First-principles data

Ni₄PdCo (Pm) by r2SCAN -> V/N 11.4 Å3/atom
PdNbSi (Pnma) by HSEsol+SOC -> calculated E_g 0.00 eV